DFT results

B$_{2}$Al$_{3}$P$_{3}$Sb$_{2}$ (space group R3m, No. 160) by PET-OMAD-S (machine-learned potential) => heat of formation -0.02 eV atom⁻¹
Cu4ZrS4 (space group I-42m), -1.6% biaxial strain in the (110) plane by DFT-PBEsol => computed energy band gap 1.56 eV
Sn$_{3}$S$_{5}$Se (space group Cm, No. 8) by HSE06+D3(BJ) => computed minimum direct energy gap 2.038 eV, G$_{H}$ 26.72 GPa, aggregate Young's modulus Y (VRH) 66.15 GPa, Voigt-Reuss-Hill Poisson ratio ν$_{VRH}$ 0.238
K$_{2}$TeO$_{4}$ (space group I4/mmm, No. 139) by DFT-r2SCAN => mass per unit volume 4.310 g/cm^3, mean nearest-neighbor separation 2.129 Å, cell length a 3.953 Å, cell length c 13.30 Å, K-site bond length averaged over the 9 nearest neighbours 2.829 Å
Na3Li3TePo2 (space group Imm2) by DFT-PBEsol => lowest q = 0 optical phonon frequency ν$_{opt}$ (minus sign if imaginary) 41.12 cm⁻¹, ε$_{∞}$ (isotropic average) 5.220, orientationally averaged refractive index in the long-wavelength limit 2.285
AlAuHf (space group P6$_{3}$/mmc, No. 194) by WC (remark: doubtful: it includes the strain energy of another functional's geometry) => relative energy E$_{rel}$ (reference: F$\bar{4}$3m structure) -19.26 meV per atom
Al$_{2}$Zn$_{2}$Ca (space group P4/mmm, No. 123) by DFT-r2SCAN => cell volume per atom 19.0 Å³ per atom
ZnNi$_{2}$IrB (space group P4/mmm, No. 123) by PET-OMat-S (machine-learned potential) => heat of formation -0.18 eV atom⁻¹
SnCSi$_{6}$ (space group Cm, No. 8) by GFN1-xTB (tight binding) => G$_{H}$ 38.63 GPa, aggregate Young's modulus Y (VRH) 98.99 GPa, frequency of the highest optical mode at Γ in the computed cell 622.3 cm⁻¹, Voigt-Reuss-Hill Poisson ratio ν$_{VRH}$ 0.281, H$_{V}$ (empirical estimate) 5.833 GPa, isotropic aggregate V$_{P}$ 6.353 km s⁻¹
Rb2LiInF6 (space group Fm-3m) by mTASK => computed energy band gap 8.69 eV
BaCaAs2 (space group P-6m2), -2% uniaxial strain along [1-100] by DFT-HSE06 => mean transverse strain ε$_{trans}$ 0.555 %
ZrHfO$_{4}$ (space group Pmmn, No. 59), shear strain of +0.75% between the [010] and [100] directions by DFT-r2SCAN => lowest q = 0 optical phonon frequency ν$_{opt}$ (minus sign if imaginary) 29.97 cm⁻¹